First-principles data

At the RPBE//rev-vdW-DF2 level, the reaction Ru(C2H5)Cp(CO)2* + O* → Ru(CH3CH)Cp(CO)2* + OH* on Ru(10-15) shows an activation barrier from reactants adsorbed at infinite separation of 2.02 eV.

At the optB88-vdW//rev-vdW-DF2 level, the conversion of adsorbed N(CH3)2 and adsorbed oxygen into adsorbed CH3NCH2 and adsorbed OH on Mo(110) (remark: the same calculation in rev-vdW-DF2 missed its lab check; a lower path, on which other bonds change too, may exist) shows an activation barrier from reactants adsorbed at infinite separation of 1.43 eV.